Simulation summary

Calculations on Cd₂HgZn₂Se₅ (R3m) with GAM yield a mean atomic volume of 29.1 Å³/atom.

With r²SCAN+SOC, we obtain for Si₅C (Cm) a mean atomic volume of 16.8 Å³/atom.

Calculations on wolframite-type GaTaO4 (P2/c) with PET-OMat-S (machine-learned potential) yield a mean atomic volume of 11.0 Å³/atom.

Calculations on MoVSe₄ (P-6m2) with rVV10 yield a mean atomic volume of 21.2 Å³/atom.

With DFT-LDA, we obtain for GePbCSn (P-4m2) a mean atomic volume of 21.6 Å³/atom.

With HISS, we obtain for TaCoGe (P4/nmm) (+0.75% [001] uniaxial strain) a mean atomic volume of 13.7 Å³/atom.

Calculations on Sr₂PdAuN (P4/mmm) with DFT-LDA yield a mean atomic volume of 20.8 Å³/atom.

With SOGGA11, we obtain for YZrAl₄ (F-43m) a mean atomic volume of 19.5 Å³/atom.

Calculations on TiSnO₄ (I-4m2) with rigid-ion Morse (force field) yield a mean atomic volume of 12.3 Å³/atom.

Calculations on TiTa (Imma) with r2SCAN meta-GGA yield a mean atomic volume of 17.5 Å³/atom.

Calculations on Mg₂Ge₃ (Pnnm) with rMS-RPBEl yield a mean atomic volume of 21.1 Å³/atom.

With r2SCAN meta-GGA, we obtain for ZnMoN₂ (P6₃/mmc) (biaxially strained by +1% in the (0001) plane) a mean atomic volume of 10.0 Å³/atom.

With WC, we obtain for ZrTaV4 (F-43m) a mean atomic volume of 15.4 Å³/atom.

With MACE-MPA-0 (machine-learned potential), we obtain for Ag2SbS3 (Imm2) a mean atomic volume of 24.7 Å³/atom.

With DFT-LDA, we obtain for InGaS₂ (P2₁/m) (biaxially strained by +0.8% in the (010) plane) a mean atomic volume of 25.7 Å³/atom.

Calculations on TaV (P4/nmm) (2 + 2 superlattice) with r2SCAN meta-GGA yield a mean atomic volume of 15.7 Å³/atom.